Computed values

Compound & Space group & Functional & Result \\
\hline
TaNbO5 & Cm & perturbation theory for the dielectric response (r2SCAN) & high-frequency dielectric constant ε_∞ used in the polaron model 4.73 \\
Ge3Sb2O9 & P63/m & r²SCAN & high-frequency dielectric constant ε_∞ used in the polaron model 3.45; static dielectric constant ε_0 in the Fröhlich polaron model 7.8; average LO phonon energy 62 meV \\